formula & space group & theory & remark & N(E) within ~0.2 eV of E$_{F}$ [states/eV per atom] \\
\hline
ordered InP$_{0.5}$Sb$_{0.5}$ & R3m, no. 160 & optB86b-vdW & doubtful & 0.048 \\